First-principles data

| Crystal | Space group | System | Method | Remark | Result | measured |
|---|---|---|---|---|---|---|
| Mg2O3Zn | P-3m1 | +2.4% equibiaxial strain in (0001), other strain components zero | HSE06@PBE | - | calculated minimum direct band gap 5.033 eV | - |
| Mg5O7Zn2 | I4/mmm | ε_[001] = +2.4%, uniaxial | rigid-ion Morse (force field) | - | V/N 9.5 Å³/atom | - |
| Ba2O6SnTi | Fm-3m | - | PBE | doubtful | orientationally averaged effective hole mass (harmonic average) 1.144 m_0 | - |
| AsGe2SbTe5 | P3m1 | -1.5% equibiaxial strain in (0001) | LDA+SOC | doubtful: the gap is so narrow that the bands may be crossed or inverted | calculated E_gap 0.02 eV | - |
| ordered MoS0.5Se1.5 | P-3m1 | - | PET-OMAD-S+D3(BJ) (machine-learned potential) | - | V/N 18.1 Å³/atom | - |
| Ga3HfNi12 | P4/mmm | +2% equibiaxial strain in (001) | PET-OMat-S (machine-learned potential) | - | strain energy per atom 5.275 meV atom⁻¹; mean in-plane normal stress in the tension-positive convention 3.378 GPa | - |
| Br4Pb | P-43m | - | PET-OMat-S+D3(BJ) (machine-learned potential) | - | V/N 35.8 Å³/atom | - |
| B2 RuAl | Pm-3m | - | revPBE | - | formation energy -0.63 eV per atom | formation enthalpy -120 kJ/mol |
| CHfO6Si | P1 | +2% equibiaxial strain in (100) | HSE06@PBE | - | calculated minimum direct band gap 6.685 eV | - |
| MoS2Te6W3 | Pm | P = 2 GPa | PBE+D3(BJ) | - | a-axis length 6.221 Å; b lattice parameter 3.352 Å; lattice constant c 12.76 Å; crystallographic density D_x 9.229 g/cm3; mean distance to the closest neighbouring atom 2.577 Å; d_min(S–first shell) 2.384 Å | - |
| AgInLi4Sn2 | R-3m | - | PBE+D3(BJ) | - | V/N 17.4 Å³/atom | - |
| T2-phase NaNbO3 | - | - | WC | doubtful: it includes the strain energy of another functional's geometry | formation energy -2.57 eV per atom | NaNbO3 (orthorhombic, Pbcm): formation enthalpy -1287 kJ/mol (298 K) |